First-principles data

Task: estimate the MACE-MPA-0 (machine-learned potential) result for Ti2MnFe [P4/mmm].
Answer: Voigt–Reuss–Hill shear modulus 83.45 GPa, isotropic Young's modulus in the Voigt–Reuss–Hill (VRH) scheme 216.4 GPa, stiffness matrix element C11 333.9 GPa, stiffness matrix element C12 96.09 GPa, stiffness matrix element C13 97.52 GPa and stiffness matrix element C33 348.4 GPa